Computed values

PBEsol on HSE06 geometries predicts that Pd on Zr's site in monoclinic ZrO2 (P21/c) (charge -1, spin 1/2, about C1 symmetry, nucleus: Zr with 7 O at 2.00 to 2.32 Å, 3.94 Å from the atom with the most spin) (remark: hardly checked against measurements for such a metal; the isotropic part is numerically unsure by about 3 MHz; the isotropic part lacks core polarization) has an isotropic ⁹¹Zr hyperfine coupling a of -5.04 MHz.